First-principles data

## SiH3 on Si-precovered (15.6 nm⁻²), Si-terminated NiSi2(111), periodic surface cell of 1.15 square nanometres
rev-vdW-DF2 results
remark: the surface itself rearranges; the layer rearranges into a lower form than its reference
shortest bond from adsorbate Si to surface Si: 2.35 Å
Si-H bond length within the adsorbate: 1.49 Å

## SiH2I adsorbed at Ni/Si-terminated NiSi(111) with 0.6 nm⁻² of pre-adsorbed iPr-dad, 1.54 nm² cell, iPr-dad: 1,4-diisopropyl-1,4-diazabutadiene
rev-vdW-DF2 results
shortest bond from adsorbate Si to surface Si: 2.34 Å
Si-H bond length within the adsorbate: 1.50 Å
Si-I bond length within the adsorbate: 2.51 Å